At the r2SCAN meta-GGA level, the As_{i} defect in cubic GaAs (total magnetic moment 0 μB for q = +1 and 1 μB for q = 0, metastable configuration at q = 0) (remark: from an extrapolated curve; such values missed their lab check) shows an E_rel (q = 0, from the q = +1 geometry) of 0.60 eV.

At the HSE06 hybrid DFT level, the F_{O} defect in m-ZrO2 (oxygen site having 3 zirconium neighbours, mean distance 2.09 Å, excess of spin-up over spin-down worth 0 μB at charge +1 and 1 μB at charge 0) (remark: from an extrapolated curve; such values missed their lab check) shows an E_rel (q = 0, from the q = +1 geometry) of 0.58 eV and a mean number of phonons emitted (Huang–Rhys factor) on relaxing in charge state 0 from the charge +1 geometry of 12.

According to DD-r2SCAN, the Ni_{Ti} defect in rutile TiO2 (total magnetic moment 2 μB for q = +2 and 1 μB for q = +1) (remark: the same atoms are lower as another defect; the spin is unsure; one charge is never the lowest (negative U); depends on the cell's size; from an extrapolated curve; such values missed their lab check) has an E_rel (q = +2, from the q = +1 geometry) of 1.03 eV and a mean number of phonons emitted (Huang–Rhys factor) on relaxing in charge state +2 from the charge +1 geometry of 30.

At the HSE06 hybrid DFT level, Cr on Hf's site in HfZrO4 [Pc] (net spin 3 μB at charge -1 and 4 μB at charge -2) (remark: such values missed their lab check) shows an E_rel (q = -1, from the q = -2 geometry) of 1.45 eV, a mean number of phonons emitted (Huang–Rhys factor) on relaxing in charge state -1 from the charge -2 geometry of 30, an effective mode energy in charge state -1, one-dimensional -1/-2 configuration coordinate of 44 meV, an E_rel (q = -2, from the q = -1 geometry) of 1.42 eV, a mean number of phonons emitted (Huang–Rhys factor) on relaxing in charge state -2 from the charge -1 geometry of 36 and an effective mode energy in charge state -2, one-dimensional -1/-2 configuration coordinate of 35 meV.